Within r2SCAN meta-GGA, NdAuSn (P63mc) is found to have an interband ε2 at 0.5 eV of 2.6, an interband ε2 at 0.75 eV of 17, an interband ε2 at 1 eV of 16, an interband ε2 at 1.25 eV of 15, an interband ε2 at 1.5 eV of 20 and an interband ε2 at 2 eV of 38.
Y2AuGa3 (Fmmm, #69) was studied in r2SCAN meta-GGA, where its interband ε2 at 0.5 eV equals 67, its interband ε2 at 0.75 eV equals 29, its interband ε2 at 1 eV equals 16, its interband ε2 at 1.25 eV equals 15, its interband ε2 at 1.5 eV equals 22 and its interband ε2 at 2 eV equals 16.
Within r2SCAN meta-GGA, Sr2Ag3ZnGa4 (P-4m2, #115) is found to have an interband ε2 at 0.5 eV of 67, an interband ε2 at 0.75 eV of 35, an interband ε2 at 1 eV of 33, an interband ε2 at 1.25 eV of 22, an interband ε2 at 1.5 eV of 22 and an interband ε2 at 2 eV of 12.
ScZrPt6 (P4/mmm) was studied in r2SCAN meta-GGA, where its interband ε2 at 3 eV equals 31 and its interband ε2 at 5 eV equals 9.1.
Within r2SCAN meta-GGA, YOsPO (P4/nmm, #129) is found to have an interband ε2 at 0.5 eV of 3.6, an interband ε2 at 0.75 eV of 3.2, an interband ε2 at 1 eV of 4.0, an interband ε2 at 1.25 eV of 3.9, an interband ε2 at 1.5 eV of 3.8 and an interband ε2 at 2 eV of 11.
Within r2SCAN meta-GGA, Pd2Cu2Au5 (P-1) is found to have an interband ε2 at 3 eV of 9.3 and an interband ε2 at 5 eV of 5.0.
Y8CP3Te4 (R-3m, #166) was studied in r2SCAN+rVV10, where its interband ε2 at 0.5 eV equals 9.1, its interband ε2 at 0.75 eV equals 3.0, its interband ε2 at 1 eV equals 2.5, its interband ε2 at 1.25 eV equals 2.1, its interband ε2 at 1.5 eV equals 1.9 and its interband ε2 at 2 eV equals 6.8.
Ba2Pd3PtSb4 (P-4m2, #115) was studied in r2SCAN meta-GGA, where its interband ε2 at 3 eV equals 8.2 and its interband ε2 at 5 eV equals 7.7.